With MS1, we obtain for the (010) surface of GaAlAsSb (Cm) (13.3 Å film) a N(E) within ~0.2 eV of E_F of 0.337 states/eV per atom.